Q: What does GGA-PBEsol give for rhombohedral Ti3C [R-3c]?
A: The lowest optical phonon at the zone centre (negative if imaginary) is 66.80 cm⁻¹.

Task: estimate the r²SCAN+SOC result for trigonal Cu3Ir4Ga2 [P-3m1].
Answer: energy of formation -0.09 eV/atom